{"formula": "Rh3O4", "sg": "Fd-3m, #227", "xc": "WC", "calculated bandgap energy [eV]": 0.00}
{"formula": "BaPtAs", "sg": "P2_13, #198", "xc": "DFT-PBE", "average volume per atom [Å^3/atom]": 26.8}
{"formula": "ordered Na0.5Li0.5Cl0.5Br0.5", "sg": "R3m, #160", "case": "under 1.5 GPa pressure", "xc": "DFT-PBE", "average volume per atom [Å^3/atom]": 20.9}
{"formula": "Al2InGa3As6", "sg": "P31m, #157", "case": "-0.8% equibiaxial strain in (0001)", "xc": "GFN1-xTB (tight binding)", "average volume per atom [Å^3/atom]": 23.0}
{"formula": "CsInOS", "sg": "Pmm2", "case": "at 1.5 GPa", "xc": "DFT-PBE", "lattice parameter a [Å]": 3.614, "cell length b [Å]": 4.078, "c-axis length [Å]": 7.287, "theoretical density [g/cm³]": 4.574, "mean NN distance [Å]": 2.393, "smallest first-neighbour distance of cesium [Å]": 2.826}
{"formula": "WMo6C7", "sg": "P-6m2, #187", "case": "+1.6% equibiaxial strain in (11-20)", "xc": "DFT-r2SCAN", "average volume per atom [Å^3/atom]": 10.6}
{"formula": "GdScO3", "sg": "Pnma, #62", "case": "+2% equibiaxial strain in (001)", "xc": "DFT-PBE", "longest Gd bond length in the first coordination shell [Å]": 2.955, "strain perpendicular to the (001) plane [%]": -1.617}
{"formula": "CuGaF4", "sg": "R-3m", "xc": "SevenNet-0 (machine-learned potential)", "E_form [eV atom⁻¹]": -1.84}